Simulation summary

r²SCAN run on zinc-blende Ge0.5Si0.5 [No. 216], Mn_Ge center finished: closest manganese–silicon distance, charge state +1 = 2.40 Å, Δr(Mn) from the lattice site, q = +1 = 0.13 Å, closest manganese–silicon distance, charge state 0 = 2.39 Å, Δr(Mn) from the lattice site, q = 0 = 0.02 Å, closest manganese–silicon distance, charge state -1 = 2.37 Å, Δr(Mn) from the lattice site, q = -1 = 0.05 Å
DFT-LDA run on (Zn, Ti)-codoped w-Al0.67Sc0.33N with Zn on 8.33% and Ti on 8.33% of cation sites, unstressed single-domain crystal, disorder represented by a single Al24Sc16Ti4Zn4N48 quasirandom cell (remark: not checked against measurements; functionals disagree widely) finished: e33 = 4.17 C/m2
CCSD(T)//ωB97X-D3(BJ) run on gas-phase dissociative ionization e⁻ + GeH3Me → GeH3 + CH3⁺ + 2 e⁻ (remark: not checked against measurements) finished: thermochemical threshold E_th(0 K) = 13.13 eV
r²SCAN+rVV10 run on clean NiAl(110), C atom (bonded to 3 H and N) of intact adsorbed MeNH2, coverage = 1.08/nm2 finished: d_C-H = 1.09 Å, d_C-N = 1.48 Å, z − z(top heavy atom of the adsorbate-free surface) = 3.1 Å
transition-state theory on optB88-vdW//r²SCAN+rVV10 run on amorphous Si3N4 with 4.3 NH2 and 4.3 NH per nm², HfCl4 adsorbed on a full inhibitor layer of acetic acid (bound by AcOH + NH2* → C2H3O2* + NH3; 4.3 per nm²), less one molecule per cell,, 1.16 nm² cell (remark: not checked against measurements; one patch of a glass that a learned potential made; the slab has a lower form; with estimated vibrations) finished: Arrhenius E_a for molecular desorption at 250 °C = 2.03 eV, log10 of the first-order rate constant for molecular desorption in s⁻¹ at 150 °C = -7.1, log10 of the first-order rate constant for molecular desorption in s⁻¹ at 250 °C = -2.5, log10 of the first-order rate constant for molecular desorption in s⁻¹ at 350 °C = 0.7
LAK on r²SCAN geometries run on non-crystalline InGaZnO4 formed by cooling at 270 kelvin per picosecond, Ga atom (bonded to 5 O; to 4 O without the defect; 3.24 Å from the defect) at interstitial H (charge -1; as a hydroxyl; nearest metals Zn at 2.3 Å, In at 2.5 Å, In at 2.6 Å, In at 2.7 Å and In at 2.9 Å) (remark: such values missed their lab check; a learned potential made the glass; metals trap two of the electrons, and in HSE06 such forms are almost never as stable as charge +1) finished: quadrupole interaction constant C_Q of the ⁷¹Ga nucleus = -23.3 MHz
r²SCAN+rVV10 run on Rh(111) with Ti in a quarter of its top layer (remark: the slab's magnetism may be an artefact; the added element's arrangement is assumed) finished: work function = 5.0 eV
HSE06 on r²SCAN+rVV10 geometries run on layered hexagonal AlN doped with 8.33 cat% Dy, held flat, stress-free, Al44Dy4N48 SQS supercell, one configuration (remark: not checked against measurements; 4f levels left out) finished: VBM position with the wurtzite VBM as zero, anion-aligned = 1.03 eV, lowest unoccupied level relative to that of the wurtzite phase, aligned at the anions = 0.12 eV